DFT results

r²SCAN predicts that PtIr₃La₂Ge₄ [P4̄m2] has a principal EFG component Vzz at the Pt site of 1.97 ×10²¹ V/m² and a ηQ(Pt) of 0.00.
r²SCAN gives Pd2AuSe3 [P-3m1] a principal EFG component Vzz at the Au site of -6.65 ×10²¹ V/m², a ηQ(Au) of 0.00, an Au NQCC (absolute value) of 87.9 MHz and a highest pure quadrupole resonance frequency of gold of 44.0 MHz.
r²SCAN predicts that IrLaAs₂ [Cmcm] has a principal EFG component Vzz at the Ir site of -11.4 ×10²¹ V/m² and a ηQ(Ir) of 0.71.
r²SCAN gives IrSnAuSe₃ [Cmcm] a principal EFG component Vzz at the Ir site of 13.6 ×10²¹ V/m², a ηQ(Ir) of 0.72, an Ir NQCC (absolute value) of 268 MHz and a highest pure quadrupole resonance frequency of iridium of 145 MHz.
r²SCAN predicts that YRhPt4 [Cmmm] has a principal EFG component Vzz at the Rh site of -0.64 ×10²¹ V/m² and a ηQ(Rh) of 0.36.
r²SCAN predicts that PtPd₃Ge [C2/m] has a principal EFG component Vzz at the Pt site of 10.5 ×10²¹ V/m² and a ηQ(Pt) of 0.55.
r²SCAN predicts that Ga₆PtPdBa₂ [R3̄m] has a principal EFG component Vzz at the Pd site of -0.83 ×10²¹ V/m².
r²SCAN gives Ti3PtAl2C [Fd-3m] a principal EFG component Vzz at the Pt site of 2.55 ×10²¹ V/m² and a ηQ(Pt) of 0.00.
r²SCAN predicts that Mg2Ni3Ir [R-3m] has a principal EFG component Vzz at the Ir site of -17.8 ×10²¹ V/m², a ηQ(Ir) of 0.00, an Ir NQCC (absolute value) of 351 MHz and a highest pure quadrupole resonance frequency of iridium of 175 MHz.
r²SCAN+rVV10 predicts that TlLaHgTe3 [Cmcm] has a principal EFG component Vzz at the Hg site of -11.7 ×10²¹ V/m², a ηQ(Hg) of 0.50, a Hg NQCC (absolute value) of 109 MHz and a highest pure quadrupole resonance frequency of mercury of 56.7 MHz.
r²SCAN predicts that IrEuP [P2₁3] has a principal EFG component Vzz at the Eu site of -0.31 ×10²¹ V/m², a Eu NQCC (absolute value) of 6.77 MHz, a highest pure quadrupole resonance frequency of europium of 2.03 MHz, a principal EFG component Vzz at the Ir site of 34.2 ×10²¹ V/m² and a ηQ(Ir) of 0.00.
r²SCAN gives BiAuOTe [P4/nmm] a principal EFG component Vzz at the Bi site of -4.95 ×10²¹ V/m², a Bi NQCC (absolute value) of 50.5 MHz, a highest pure quadrupole resonance frequency of bismuth of 8.41 MHz, a principal EFG component Vzz at the Au site of 2.01 ×10²¹ V/m² and a ηQ(Au) of 0.00.
r²SCAN gives AuAg₂SiS₄ [I4̄2m] a principal EFG component Vzz at the Au site of 10.9 ×10²¹ V/m², a ηQ(Au) of 0.00, an Au NQCC (absolute value) of 144 MHz and a highest pure quadrupole resonance frequency of gold of 72.2 MHz.
r²SCAN+U gives Ni2MnIrO8 [Cmmm] a principal EFG component Vzz at the Ir site of -21.8 ×10²¹ V/m², a ηQ(Ir) of 0.24, an Ir NQCC (absolute value) of 430 MHz and a highest pure quadrupole resonance frequency of iridium of 217 MHz.
r²SCAN predicts that CrAuS₂ [R3̄m] has a principal EFG component Vzz at the Au site of -47.2 ×10²¹ V/m², a ηQ(Au) of 0.00, an Au NQCC (absolute value) of 624 MHz and a highest pure quadrupole resonance frequency of gold of 312 MHz.
r²SCAN gives Ca2Pt4AuGa3 [P-4m2] a principal EFG component Vzz at the Au site of -3.09 ×10²¹ V/m² and a ηQ(Au) of 0.00.
r²SCAN gives AuLa₂ [C2/m] a principal EFG component Vzz at the Au site of 22.1 ×10²¹ V/m², a ηQ(Au) of 0.43, an Au NQCC (absolute value) of 292 MHz and a highest pure quadrupole resonance frequency of gold of 150 MHz.
r²SCAN predicts that IrMgCaGe₂ [I4̄m2] has a principal EFG component Vzz at the Ir site of -2.47 ×10²¹ V/m², a ηQ(Ir) of 0.00, an Ir NQCC (absolute value) of 48.8 MHz and a highest pure quadrupole resonance frequency of iridium of 24.4 MHz.
r²SCAN predicts that Au₂Pd₅Fe₂ [C2/m] has a principal EFG component Vzz at the Au site of 8.07 ×10²¹ V/m², a ηQ(Au) of 0.15, an Au NQCC (absolute value) of 107 MHz and a highest pure quadrupole resonance frequency of gold of 53.6 MHz.
r²SCAN+rVV10 predicts that SnHgCu₂Te₂S₂ [C2] has a principal EFG component Vzz at the Hg site of -3.82 ×10²¹ V/m² and a ηQ(Hg) of 0.09.
r²SCAN predicts that V2FeCoIr2Al2 [P-4m2] has a principal EFG component Vzz at the Co site of -0.02 ×10²¹ V/m².
r²SCAN gives IrY₆Si₂ [P6̄2m] a principal EFG component Vzz at the Ir site of 13.7 ×10²¹ V/m², a ηQ(Ir) of 0.00, an Ir NQCC (absolute value) of 270 MHz and a highest pure quadrupole resonance frequency of iridium of 135 MHz.
r²SCAN+rVV10 gives La4Ir2Te [R-3m] a principal EFG component Vzz at the Ir site of -4.72 ×10²¹ V/m², a ηQ(Ir) of 0.00, an Ir NQCC (absolute value) of 93.1 MHz and a highest pure quadrupole resonance frequency of iridium of 46.5 MHz.
r²SCAN gives In₃Pt₂Sr [Cmcm] a principal EFG component Vzz at the Pt site of -8.43 ×10²¹ V/m² and a ηQ(Pt) of 0.05.
r²SCAN+rVV10 gives C14H13AuCl2N4O2 [P-1] a principal EFG component Vzz at the Au site of -11.1 ×10²¹ V/m², a ηQ(Au) of 0.89, an Au NQCC (absolute value) of 147 MHz and a highest pure quadrupole resonance frequency of gold of 82.6 MHz.
r²SCAN gives Sc3IrGaAl2Ge2 [Amm2] a principal EFG component Vzz at the Ir site of -4.38 ×10²¹ V/m², a ηQ(Ir) of 0.68, an Ir NQCC (absolute value) of 86.4 MHz and a highest pure quadrupole resonance frequency of iridium of 46.4 MHz.
r²SCAN predicts that IrPtBi₂O₈ [P2/m] has a principal EFG component Vzz at the Ir site of 12.6 ×10²¹ V/m² and a ηQ(Ir) of 0.20.
r²SCAN+rVV10 predicts that Ba6RhIn [C2/m] has a principal EFG component Vzz at the Rh site of -2.10 ×10²¹ V/m², a ηQ(Rh) of 0.65, a principal EFG component Vzz at the In site of -13.9 ×10²¹ V/m², a ηQ(In) of 0.48, an In NQCC (absolute value) of 259 MHz and a highest pure quadrupole resonance frequency of indium of 42.3 MHz.
r²SCAN gives AuCu₃La₂Ge₄ [P4̄m2] a principal EFG component Vzz at the Au site of -6.04 ×10²¹ V/m² and a ηQ(Au) of 0.00.
r²SCAN gives In₂AuPtSr [P4/nmm] a principal EFG component Vzz at the Au site of 9.08 ×10²¹ V/m², a ηQ(Au) of 0.00, an Au NQCC (absolute value) of 120 MHz and a highest pure quadrupole resonance frequency of gold of 60.1 MHz.
r²SCAN gives Zn₃Ir₂Ca [Cmcm] a principal EFG component Vzz at the Ir site of -38.1 ×10²¹ V/m² and a ηQ(Ir) of 0.27.
r²SCAN+rVV10 gives AcSbS [P4/nmm] a principal EFG component Vzz at the Ac site of -0.70 ×10²¹ V/m² and a ηQ(Ac) of 0.00.